DFT results

Formula & Space group & Functional & Shear modulus [GPa] & Young's modulus [GPa] \\
\hline
Mn3NiP2 & P-62m & DFT-r2SCAN & 73 & 176 \\
orthorhombic Cs$_{2}$VF$_{6}$ (cesium vanadium fluoride) & Cmcm & r2SCAN+U & 13 & 32 \\
MgNi2Sn2 & Pmmn & DFT-r2SCAN & 54 & 138 \\
monoclinic Mg$_{2}$CdS$_{3}$ (magnesium cadmium sulfide) & Cc & r2SCAN+rVV10 & 19 & 52 \\
tetragonal CaAu$_{2}$O$_{4}$ (calcium gold oxide) & I4$_{1}$/a & r2SCAN+U & 53 & 138 \\
rhombohedral ordered Ga$_{0.25}$Al$_{1.75}$O$_{3}$ & R-3 & DFT-r2SCAN & 155 & 386 \\
orthorhombic Ni$_{4}$TiGeO$_{8}$ & Immm & r2SCAN+U & 85 & 214 \\
ThAl4Si2 & Cmmm & DFT-r2SCAN & 38 & 102 \\
trigonal GaSiO$_{3}$ & P-31m & r2SCAN+rVV10 & 79 & 203 \\
Sc9Mg3O2 & P-3m1 & r2SCAN+rVV10 & 51 & 124 \\
monoclinic Li$_{2}$Ga$_{7}$ intermetallic & Cm & DFT-r2SCAN & 45 & 106 \\
hexagonal Hf$_{4}$SiN$_{3}$ & P6$_{3}$/mmc & DFT-PBEsol & 124 & 314 \\
triclinic In$_{3}$AsSe$_{6}$ & P-1 & r2SCAN+rVV10 & 11 & 28 \\
hexagonal Ni$_{2}$NbGa intermetallic & P6$_{3}$/mmc & DFT-r2SCAN & 87 & 229 \\
monoclinic Rb(O$_{2}$)$_{3}$ & C2/c & DFT-r2SCAN & 8 & 20 \\
MgFeVMo3O14 & P1 & r2SCAN+U & 25 & 64 \\